Within PBEsol, a neutral yttrium-on-nickel antisite (Y_Ni) in Y3Co7Ni2 (space group #12) (36 atoms/cell) (remark: doubtful: it relaxed to a cell whose proportions differ from the given one's by over 8%) is found to have an electronic DOS in a window of about ±0.4 eV centered on the Fermi energy of 1.216 states/eV per atom, a DOS spin polarization near EF of -40.57 %, a cell spin magnetic moment of 19.11 Bohr magnetons and a largest local spin magnetic moment μ_spin of 1.083 Bohr magnetons.

Within N12, PdCuSn4 (space group #69) is found to have an electronic DOS in a window of about ±0.4 eV centered on the Fermi energy of 0.425 states/eV per atom.

Within r2SCAN+SOC, a titanium-for-hafnium substitution (Ti_Hf) (6-fold site) in Hf5Si4 (space group #92) (1 in every 20 substituted) is found to have an electronic DOS in a window of about ±0.4 eV centered on the Fermi energy of 0.489 states/eV per atom.

Nb15Ru (space group #221) was studied in PBEsol, where its electronic DOS in a window of about ±0.4 eV centered on the Fermi energy equals 1.197 states/eV per atom.

Within r2SCAN, a tungsten-for-titanium substitution (W_Ti) in B11 TiAg (1 in every 16 substituted) is found to have an electronic DOS in a window of about ±0.4 eV centered on the Fermi energy of 0.628 states/eV per atom.

Within r2SCAN, a tin-for-ruthenium substitution (Sn_Ru) (site 4 of 4) in Ba2Ru7O18 (space group #2) (1 in every 7 substituted) (remark: doubtful) is found to have an electronic DOS in a window of about ±0.4 eV centered on the Fermi energy of 0.281 states/eV per atom and a largest local spin magnetic moment μ_spin of 1.422 Bohr magnetons.

Fe2AgS3 (space group Cmce) was studied in BEEF-vdW, where its electronic DOS in a window of about ±0.4 eV centered on the Fermi energy equals 0.806 states/eV per atom.

ZrNb4CrC6 (space group #10) was studied in LDA (remark: not the ground state), where its electronic DOS in a window of about ±0.4 eV centered on the Fermi energy equals 0.423 states/eV per atom, its DOS spin polarization near EF equals 15.05 % and its largest local spin magnetic moment μ_spin equals 1.873 Bohr magnetons.